First-principles data

With r²SCAN+D3(BJ), we obtain for a freestanding sheet of lithium thorium bromide (Li2ThBr6) [P-31m, no. 162] (thickness 1 layer) a CBM depth below vacuum of 3.33 eV.
With MGGAC, we obtain for BaTeSe2 (001) [C2/c, no. 15] (d_slab = 14.4 Å) a CBM depth below vacuum of 4.21 eV.